DFT results

Crystal  Case  Theory  Remark  Initial-state energy (molecule next to the bond) referenced to the free gas and the bare glass [eV]
a-SiO2 after densification  reaction Si-O + H2 → Si-H + H-O of one molecule with one Si-O bond, at one 1.65 Å bond picked for a low transition state, with the attacked Si bonded to 4 O, and the leaving O to 2 Si at an angle of 124° to the bond  PBE0-D3(BJ) on r2SCAN+rVV10 geometries  not checked against measurements; the glass is a bond-switching model  0.34
BPSG oxide with atomic ratios B/Si = 3/14 and P/Si = 2/14 (simulation cell Si28B6P4O75)  reaction Si-O + H2S → Si-SH + H-O of one molecule with one Si-O bond, at one 1.62 Å bond picked as typical, with the attacked Si bonded to 4 O, and the leaving O to 2 Si at an angle of 143° to the bond  r2SCAN+rVV10  not checked against measurements; the glass is a bond-switching model  0.36
a-SiCN:H with 21 at.% H (modeled as Si46N32C26H28)  reaction Si-N + HCl → Si-Cl + H-N of one molecule with one Si-N bond, at one 1.79 Å bond picked for a low product, with the attacked Si bonded to 1 H and 3 N, and the leaving N to 3 Si at angles of 89° and 120° to the bond  r2SCAN+rVV10  not checked against measurements; the glass is a bond-switching model; this glass's gap and easiest reactions may be those of defects  -0.58
hydrogenated amorphous silicon carbide (SiC:H) with 42% H (modelled as Si40C44H60)  reaction Si-H + HBr → Si-Br + H2 of one molecule with one Si-H bond, at one 1.49 Å bond picked as typical, with the attacked Si bonded to 2 H and 2 C, and the leaving H to 1 Si  r2SCAN+rVV10  not checked against measurements; the glass is a bond-switching model  0.40